DFT results

Q: What does r2SCAN+rVV10 give for the reaction Ge-Ge + HCl → Ge-Cl + H-Ge of one molecule with one Ge-Ge bond in glassy GeSe (at one 2.59 Å bond picked for a low product, with the attacked Ge bonded to 2 Se and 1 Ge, and the leaving Ge to 3 Se and 1 Ge at angles of 107°, 116° and 122° to the bond, before the molecule comes) (remark: a learned potential made the glass)?
A: The partial charge of the attacked germanium from Bader analysis is 0.52 e and the Bader charge q(Ge) of the leaving atom is 0.66 e.

Task: estimate the r2SCAN+rVV10 result for the reaction Ge-O + NH3 → Ge-NH2 + H-O of one molecule with one Ge-O bond in glassy GeO2 (at one 1.76 Å bond picked as typical, with the attacked Ge bonded to O at 1.74, O at 1.75, O at 1.76 and O at 1.77 Å, and the leaving O to 2 Ge at an angle of 126° to the bond, before the molecule comes) (remark: a learned potential made the glass).
Answer: partial charge of the attacked germanium from Bader analysis 2.51 e and Bader charge q(O) of the leaving atom -1.25 e